Calculated properties

Holes in AuAlTe (C2/m) was studied in r2SCAN + SOC (remark: The undoped crystal's own electrons and holes change the coefficient by 10 μV/K or more up to 10²⁰ per cm³ at 300 K, up to 10²⁰ at 600 K and up to 10²⁰ at 900 K, and the second set's often at heavier doping and lower temperature too. Those values, of which some even have their sign reversed, hang on the overlap, and on giving electrons and holes the same relaxation time. r2SCAN can close a real gap. HSE06 gives these bands no gap), where its Seebeck coefficient at 900 K and a carrier concentration of 1e+18 cm⁻³ equals -13 uV/K, its Seebeck coefficient at 900 K and a carrier concentration of 1e+19 cm⁻³ equals -12 uV/K, its Seebeck coefficient at 900 K and a carrier concentration of 1e+20 cm⁻³ equals -2 uV/K and its Seebeck coefficient at 900 K and a carrier concentration of 1e+21 cm⁻³ equals 47 uV/K. Within r2SCAN + SOC, YMgGa (#189) (remark: The undoped crystal's own electrons and holes change the coefficient by 10 μV/K or more up to 10²⁰ per cm³ at 300 K, up to 10²¹ at 600 K and up to 10²¹ at 900 K, and the second set's often at heavier doping and lower temperature too. Those values, of which some even have their sign reversed, hang on the overlap, and on giving electrons and holes the same relaxation time. r2SCAN can close a real gap. HSE06 gives these bands no gap) is found to have a S_a (undoped, 300 K) of 0 uV/K, a S_a (undoped, 600 K) of -17 uV/K, a S_a (undoped, 900 K) of -32 uV/K, a Seebeck coefficient along c at zero doping and T = 300 K of -26 uV/K, a Seebeck coefficient along c at zero doping and T = 600 K of -39 uV/K and a Seebeck coefficient along c at zero doping and T = 900 K of -28 uV/K. Within r2SCAN + SOC, Cu2CdGeTe3Se (Cm) (remark: The undoped crystal's own electrons and holes change the coefficient by 10 μV/K or more up to 10¹⁹ per cm³ at 300 K, up to 10²⁰ at 600 K and up to 10²⁰ at 900 K, and the second set's often at heavier doping and lower temperature too. Those values, of which some even have their sign reversed, hang on the gap, and on giving electrons and holes the same relaxation time. r2SCAN usually makes a gap too narrow. HSE06 gives these bands a gap of 0.52 eV) is found to have an undoped Seebeck coefficient at room temperature of -38 uV/K, an undoped Seebeck coefficient at 600 K of -45 uV/K and an undoped Seebeck coefficient at 900 K of -39 uV/K. Within HSE06 + SOC, hole carriers in Y2TiMoO8 (#82) is found to have a Seebeck coefficient at 900 K and a carrier concentration of 1e+18 cm⁻³ of 861 uV/K, a Seebeck coefficient at 900 K and a carrier concentration of 1e+19 cm⁻³ of 662 uV/K, a Seebeck coefficient at 900 K and a carrier concentration of 1e+20 cm⁻³ of 464 uV/K and a Seebeck coefficient at 900 K and a carrier concentration of 1e+21 cm⁻³ of 265 uV/K.